Simulation summary

DFT-LDA gives CsNaMg2As2 (P4mm) a harmonic mean of the directional hole effective masses of 0.546 m0.

DFT-LDA gives V3PdN (Pm-3m) a computed electronic band gap of 0.00 eV.

MACE-MPA-0 (machine-learned potential) gives LaAgOSe (P4/nmm) (uniaxially strained by -1% along [001]) a frequency of the lowest Γ-point optical mode (negative values denote imaginary frequencies) of 41.23 cm^-1.

r2SCAN+D3(BJ) gives NbWSe3Te (P3m1) a ΔHf of -0.63 eV atom⁻¹.

WC predicts that YInCO (P63mc) has a cell volume per atom of 15.4 Å³/atom.

DFT (PBEsol) gives NiGaGe (P4/nmm) a density of electronic states g(E) within roughly 0.4 eV on either side of the Fermi level of 0.383 states/eV per atom and an ω_max(Γ) of the simulation cell of 268.7 cm^-1.

AM05 predicts that TiTaMo6 (Amm2) has a computed electronic band gap of 0.00 eV.

vdW-DF2 gives PdCuAl2 (Fm-3m) a computed electronic band gap of 0.00 eV.